{"formula": "Sr2AuAl", "sg": "R3m", "xc": "WC", "formation energy [eV per atom]": -0.5}
{"formula": "orthorhombic B5N4P", "sg": "No. 44", "xc": "PET-OMat-S (machine-learned potential)", "remark": "without LO-TO splitting", "ω_max(Γ) [1/cm]": 1091}
{"formula": "tetragonal PbAg2MgSe4", "sg": "No. 121", "xc": "DFT (PBEsol)", "D(E) averaged from about 0.2 eV below to about 0.2 eV above E_F [states/eV per atom]": 0.217, "polycrystalline shear modulus in the Voigt-Reuss-Hill approximation [GPa]": 11.01, "E_VRH [GPa]": 30.74, "c11 [GPa]": 56.53, "c12 [GPa]": 46.06, "c13 [GPa]": 45.55}
{"formula": "Au2Ga2SeS3", "sg": "Cm", "xc": "DFT (PBEsol)", "m_e* [m_e]": 0.85}